Calculated properties

ordered ZnS0.75Se0.25 [#156], (11-20) surface plane, 7.7 Å thick film
functional: HSE
conduction band minimum below the vacuum level: 3.06 eV

Mg3CdCu8 [P-4m2], neutral Cu vacancy (site 1 of 2), 24-atom cell, from the pure elements
functional: GGA-PBEsol
formation enthalpy: 1.11 eV